DFT results

Formula; Case; Functional; Remark; Mean harmonic wavenumber weighted by IR intensity [cm^-1]
alpha-cristobalite SiO2 (101) surface carrying 4.9 × 10¹⁴ single silanols/cm²; "band of the bend of CH bonded to two C and Mg (the 3rd highest in wavenumber of 4 such; 2 modes per cell) at the reacting site after the step O-SiMe3* + MgCp2 → O-Mg(C5H5)* + Si(C5H5)Me3 (earlier: SiMe3(NMe2) binds at O-H and loses NMe2 as HNMe2), 1.6 nm² surface cell"; r²SCAN+rVV10; "such values missed their lab check in r2SCAN+rVV10; the product may have lower forms"; 879